{"compound": "CoScCrO4", "space_group": "Imma", "method": "r²SCAN", "K_0 [GPa]": 178}